DFT results

| formula | symmetry | case | functional | remark | surface formation energy [J/m^2] |
|---|---|---|---|---|---|
| ZrRhAs | P-62m | (10-10) surface, 22.9 Å film | DFT-PBEsol | doubtful: the cell's symmetry or starting geometry may have kept it from a lower structure | 2.17 |
| SrCuGe | I41md | (110) surface, 6.1 Å film | vdW-DF3-opt1 | doubtful: it includes the strain energy of another functional's geometry | 0.96 |